Relaxed structures from a DFT study of RhCl2 adsorbed on Rh(100)

They can include metastable forms and reference structures, such as a clean host or a free molecule. Learned potentials proposed many of the starting structures, and made any amorphous part.

A slab (Cl2Rh81), relaxed in rev-vdW-DF2 with the first 48 atoms held:
83
Lattice="10.7803 0 0 0 10.7803 0 0 0 22.5" pbc="T T F"
Rh 0 0 6
Rh 2.695 0 6
Rh 5.39 0 6
Rh 8.085 0 6
Rh 0 2.695 6
Rh 2.695 2.695 6
Rh 5.39 2.695 6
Rh 8.085 2.695 6
Rh 0 5.39 6
Rh 2.695 5.39 6
Rh 5.39 5.39 6
Rh 8.085 5.39 6
Rh 0 8.085 6
Rh 2.695 8.085 6
Rh 5.39 8.085 6
Rh 8.085 8.085 6
Rh 1.347 1.347 7.906
Rh 4.043 1.347 7.906
Rh 6.738 1.347 7.906
Rh 9.433 1.347 7.906
Rh 1.347 4.043 7.906
Rh 4.043 4.043 7.906
Rh 6.738 4.043 7.906
Rh 9.433 4.043 7.906
Rh 1.347 6.738 7.906
Rh 4.043 6.738 7.906
Rh 6.738 6.738 7.906
Rh 9.433 6.738 7.906
Rh 1.347 9.433 7.906
Rh 4.043 9.433 7.906
Rh 6.738 9.433 7.906
Rh 9.433 9.433 7.906
Rh 0 0 9.811
Rh 2.695 0 9.811
Rh 5.39 0 9.811
Rh 8.085 0 9.811
Rh 0 2.695 9.811
Rh 2.695 2.695 9.811
Rh 5.39 2.695 9.811
Rh 8.085 2.695 9.811
Rh 0 5.39 9.811
Rh 2.695 5.39 9.811
Rh 5.39 5.39 9.811
Rh 8.085 5.39 9.811
Rh 0 8.085 9.811
Rh 2.695 8.085 9.811
Rh 5.39 8.085 9.811
Rh 8.085 8.085 9.811
Rh 1.352 1.345 11.731
Rh 6.733 1.345 11.731
Rh 9.433 1.342 11.717
Rh 1.352 4.044 11.732
Rh 6.734 4.044 11.732
Rh 9.433 4.047 11.717
Rh 1.356 6.729 11.733
Rh 4.043 6.734 11.735
Rh 6.729 6.729 11.733
Rh 9.433 6.741 11.719
Rh 1.356 9.44 11.732
Rh 4.043 9.436 11.736
Rh 6.729 9.44 11.732
Rh 9.433 9.429 11.719
Rh 4.043 1.349 11.755
Rh 4.043 4.04 11.755
Rh 8.106 2.695 13.543
Rh 10.759 2.695 13.543
Rh 2.684 8.084 13.544
Rh 5.402 8.084 13.544
Rh 2.597 2.694 13.597
Rh 5.488 2.694 13.597
Rh 2.632 5.422 13.614
Rh 5.454 5.421 13.614
Rh 8.108 5.396 13.552
Rh 10.757 5.396 13.552
Rh 8.092 8.085 13.554
Rh 10.773 8.085 13.554
Rh 2.633 10.747 13.615
Rh 5.453 10.747 13.615
Rh 8.108 10.774 13.552
Rh 10.757 10.774 13.552
Cl 4.043 0.377 15.587
Rh 4.043 2.693 15.605
Cl 4.042 5.008 15.585

A slab (Cl2Rh81), relaxed in rev-vdW-DF2 with the first 48 atoms held:
83
Lattice="10.7803 0 0 0 10.7803 0 0 0 22.5" pbc="T T F"
Rh 0 0 6
Rh 2.695 0 6
Rh 5.39 0 6
Rh 8.085 0 6
Rh 0 2.695 6
Rh 2.695 2.695 6
Rh 5.39 2.695 6
Rh 8.085 2.695 6
Rh 0 5.39 6
Rh 2.695 5.39 6
Rh 5.39 5.39 6
Rh 8.085 5.39 6
Rh 0 8.085 6
Rh 2.695 8.085 6
Rh 5.39 8.085 6
Rh 8.085 8.085 6
Rh 1.347 1.347 7.906
Rh 4.043 1.347 7.906
Rh 6.738 1.347 7.906
Rh 9.433 1.347 7.906
Rh 1.347 4.043 7.906
Rh 4.043 4.043 7.906
Rh 6.738 4.043 7.906
Rh 9.433 4.043 7.906
Rh 1.347 6.738 7.906
Rh 4.043 6.738 7.906
Rh 6.738 6.738 7.906
Rh 9.433 6.738 7.906
Rh 1.347 9.433 7.906
Rh 4.043 9.433 7.906
Rh 6.738 9.433 7.906
Rh 9.433 9.433 7.906
Rh 0 0 9.811
Rh 2.695 0 9.811
Rh 5.39 0 9.811
Rh 8.085 0 9.811
Rh 0 2.695 9.811
Rh 2.695 2.695 9.811
Rh 5.39 2.695 9.811
Rh 8.085 2.695 9.811
Rh 0 5.39 9.811
Rh 2.695 5.39 9.811
Rh 5.39 5.39 9.811
Rh 8.085 5.39 9.811
Rh 0 8.085 9.811
Rh 2.695 8.085 9.811
Rh 5.39 8.085 9.811
Rh 8.085 8.085 9.811
Rh 6.731 1.336 11.741
Rh 9.433 1.348 11.727
Rh 1.354 1.359 11.741
Rh 4.031 4.036 11.741
Rh 6.724 4.029 11.734
Rh 9.425 4.043 11.722
Rh 1.34 4.051 11.722
Rh 1.347 6.745 11.722
Rh 4.043 6.738 11.727
Rh 6.738 6.73 11.722
Rh 9.433 6.738 11.719
Rh 1.361 9.447 11.734
Rh 4.054 9.439 11.741
Rh 6.746 9.425 11.722
Rh 9.44 9.432 11.722
Rh 4.043 1.347 11.771
Rh 8.076 2.7 13.549
Rh 10.742 2.706 13.547
Rh 2.684 5.429 13.546
Rh 5.395 5.381 13.549
Rh 5.401 8.047 13.547
Rh 2.69 8.095 13.549
Rh 0.01 10.775 13.549
Rh 8.124 10.769 13.546
Rh 5.399 2.704 13.607
Rh 8.084 5.389 13.553
Rh 10.769 5.402 13.551
Rh 0.001 8.086 13.553
Rh 8.097 8.074 13.551
Rh 2.686 10.771 13.608
Rh 2.629 2.763 13.653
Rh 5.458 10.714 13.653
Rh 4.041 1.346 15.341
Cl 2.472 2.913 16.002
Cl 5.605 10.555 16.002

A slab (Cl2Rh81), relaxed in rev-vdW-DF2 with the first 48 atoms held:
83
Lattice="10.7803 0 0 0 10.7803 0 0 0 22.5" pbc="T T F"
Rh 0 0 6
Rh 2.695 0 6
Rh 5.39 0 6
Rh 8.085 0 6
Rh 0 2.695 6
Rh 2.695 2.695 6
Rh 5.39 2.695 6
Rh 8.085 2.695 6
Rh 0 5.39 6
Rh 2.695 5.39 6
Rh 5.39 5.39 6
Rh 8.085 5.39 6
Rh 0 8.085 6
Rh 2.695 8.085 6
Rh 5.39 8.085 6
Rh 8.085 8.085 6
Rh 1.347 1.347 7.906
Rh 4.043 1.347 7.906
Rh 6.738 1.347 7.906
Rh 9.433 1.347 7.906
Rh 1.347 4.043 7.906
Rh 4.043 4.043 7.906
Rh 6.738 4.043 7.906
Rh 9.433 4.043 7.906
Rh 1.347 6.738 7.906
Rh 4.043 6.738 7.906
Rh 6.738 6.738 7.906
Rh 9.433 6.738 7.906
Rh 1.347 9.433 7.906
Rh 4.043 9.433 7.906
Rh 6.738 9.433 7.906
Rh 9.433 9.433 7.906
Rh 0 0 9.811
Rh 2.695 0 9.811
Rh 5.39 0 9.811
Rh 8.085 0 9.811
Rh 0 2.695 9.811
Rh 2.695 2.695 9.811
Rh 5.39 2.695 9.811
Rh 8.085 2.695 9.811
Rh 0 5.39 9.811
Rh 2.695 5.39 9.811
Rh 5.39 5.39 9.811
Rh 8.085 5.39 9.811
Rh 0 8.085 9.811
Rh 2.695 8.085 9.811
Rh 5.39 8.085 9.811
Rh 8.085 8.085 9.811
Rh 1.348 1.348 11.727
Rh 9.426 1.336 11.741
Rh 4.049 1.359 11.742
Rh 1.34 4.043 11.722
Rh 6.726 4.036 11.741
Rh 9.419 4.029 11.735
Rh 4.035 4.051 11.722
Rh 1.348 6.738 11.719
Rh 4.042 6.745 11.723
Rh 6.737 6.738 11.727
Rh 9.433 6.73 11.722
Rh 1.355 9.432 11.723
Rh 4.056 9.446 11.735
Rh 6.75 9.439 11.742
Rh 9.441 9.425 11.722
Rh 6.738 1.348 11.771
Rh 2.656 2.706 13.547
Rh 10.771 2.7 13.549
Rh 5.379 5.428 13.547
Rh 8.09 5.38 13.549
Rh 8.096 8.046 13.547
Rh 5.385 8.095 13.549
Rh 0.039 10.769 13.547
Rh 2.705 10.775 13.549
Rh 8.095 2.705 13.608
Rh 2.683 5.402 13.552
Rh 10.779 5.389 13.554
Rh 0.011 8.074 13.552
Rh 2.696 8.087 13.554
Rh 5.381 10.771 13.608
Rh 5.323 2.763 13.654
Rh 8.153 10.712 13.654
Rh 6.74 1.35 15.34
Cl 5.172 2.918 16.003
Cl 8.313 10.567 16.003
